Computed values

Q: What does DFT (PBEsol) give for a neutral Pd_Hf center in AlHfNiPd in P3̄m1 (32-atom supercell, referenced to the pure elements)?
A: The formation energy E_f is 1.80 eV.

Q: What does r²SCAN+SOC give for a neutral Va_Mg center (14-fold site) in AuMg₄Pd₃ in R3̄m (32-atom supercell, referenced to the pure elements) (remark: doubtful: it includes the strain energy of another functional's geometry)?
A: The formation energy E_f is 2.40 eV.

Task: estimate the PET-OMat-S (machine-learned potential) result for a neutral Va_Ba center (next to 1 Ge and 3 Si) in ordered Ba₂Si₀.₅Ge₀.₅ in R3̄m (24-atom supercell, referenced to the pure elements).
Answer: formation energy E_f 1.49 eV

Task: estimate the DFT (PBEsol) result for a neutral Ge vacancy (next to 4 Ni and 4 Pt) in Pt3Ni3Ge4 in Amm2 (30-atom cell, from the pure elements).
Answer: formation energy E_f 2.01 eV

Q: What does hybrid DFT (HSE06) give for a neutral Cu_Ti center in Cu₄Ge₂Ti₃ in P31m (27-atom supercell, referenced to the pure elements) (remark: doubtful: it includes the strain energy of another functional's geometry)?
A: The formation energy E_f is 1.76 eV.

Task: estimate the hybrid DFT (HSE06) result for a neutral Oᵢ center in CCdTi₂ MAX phase (32-atom supercell, referenced to the pure elements) (remark: doubtful: it includes the strain energy of another functional's geometry).
Answer: formation energy E_f -3.32 eV

Q: What does DFT (PBEsol) give for a neutral S_Se center (site 5 of 5) in CdSSe₅Zn₅ in Cm (36-atom supercell, referenced to the pure elements)?
A: The formation energy E_f is -0.22 eV.

Task: estimate the rev-vdW-DF2 result for a neutral Li interstitial in W2SSe3 in Imm2 (24-atom cell, from the pure elements) (remark: doubtful: it includes the strain energy of another functional's geometry).
Answer: formation energy E_f -0.20 eV

Task: estimate the DFT (LDA) result for a neutral Va_Ni center in Co₃NiP₄ in Pm (32-atom supercell, referenced to the pure elements) (remark: doubtful: it includes the strain energy of another functional's geometry).
Answer: formation energy E_f 1.49 eV

Task: estimate the DFT (LDA) result for a neutral Sn vacancy (site 3 of 3) in Sn4S3SeTe4 in Cm (48-atom cell, from the pure elements) (remark: doubtful: it includes the strain energy of another functional's geometry).
Answer: formation energy E_f 0.93 eV

Task: estimate the DFT (LDA) result for a neutral Va_Se center (site 1 of 5) in ordered Ga₀.₈₇₅Al₀.₁₂₅Se₀.₆₂₅S₀.₃₇₅ in P3m1 (48-atom supercell, referenced to the pure elements) (remark: doubtful: it includes the strain energy of another functional's geometry).
Answer: formation energy E_f 3.19 eV

Q: What does DFT (r2SCAN) give for a neutral Se_Ga center in GaLaSe₂ in C2 (32-atom supercell, referenced to the pure elements)?
A: The formation energy E_f is 1.59 eV.

Q: What does LAK give for a neutral Al_Si center in Al₂Mg₃O₁₂Si₃ in Ia3̄d (80-atom supercell, referenced to the pure elements) (remark: doubtful: it includes the strain energy of another functional's geometry)?
A: The formation energy E_f is 2.71 eV.

Task: estimate the rev-vdW-DF2 result for a neutral Ni_Nb center (site 2 of 2) in Nb₃Ni₅Sb₅ in C2 (26-atom supercell, referenced to the pure elements) (remark: doubtful: it includes the strain energy of another functional's geometry).
Answer: formation energy E_f 2.14 eV

Task: estimate the DFT (r2SCAN) result for a neutral Al_Ga center in ordered TiMnRhGa₀.₅Al₀.₅ in P4̄m2 (32-atom supercell, referenced to the pure elements) (remark: doubtful: the cells may be in different spin or electronic states, so their differences needn't come from the stated change).
Answer: formation energy E_f -0.68 eV

Task: estimate the WC result for a neutral Va_Ti center in Ge₂Nb₂Ti in P4/mbm (30-atom supercell, referenced to the pure elements) (remark: doubtful: it includes the strain energy of another functional's geometry).
Answer: formation energy E_f 3.08 eV